Computed values

orthorhombic Rb4HCl3 in Cmmm, no. 65 was studied in r²SCAN, where its longest center-to-vertex distance in the H coordination polyhedron equals 3.183 Å.
Within r²SCAN, monoclinic CsRbH4N2 in Pm, no. 6 (-3% biaxial strain in the (001) plane) is found to have a longest center-to-vertex distance in the H coordination polyhedron of 1.025 Å and an out-of-plane strain ε⊥ for the (001) orientation of 1.955 %.
orthorhombic AgHSe in Aem2, no. 39 (+3% biaxial strain in the (100) plane) was studied in r2SCAN+D3(BJ), where its longest center-to-vertex distance in the H coordination polyhedron equals 1.471 Å and its out-of-plane strain ε⊥ for the (100) orientation equals -2.960 %.
triclinic C5H3ClN2O2 in P1, no. 1 (at 6 GPa) was studied in r2SCAN+D3(BJ), where its longest center-to-vertex distance in the H coordination polyhedron equals 1.081 Å and its volume strain εV equals -18.79 %.
triclinic Au2HPS4 in P1, no. 1 (+1% biaxial strain in the (001) plane) was studied in r²SCAN, where its longest center-to-vertex distance in the H coordination polyhedron equals 1.351 Å and its out-of-plane strain ε⊥ for the (001) orientation equals -0.498 %.
triclinic CuC2NH2Br in P-1, no. 2 was studied in r2SCAN+D3(BJ), where its longest center-to-vertex distance in the H coordination polyhedron equals 1.083 Å.
monoclinic LaHS2 in P21/m, no. 11 (-1% uniaxial strain along [100]) was studied in HSE, where its longest center-to-vertex distance in the H coordination polyhedron equals 1.341 Å and its average Poisson strain equals 0.363 %.
Na3HF2 in Immm was studied in r²SCAN, where its longest center-to-vertex distance in the H coordination polyhedron equals 2.354 Å.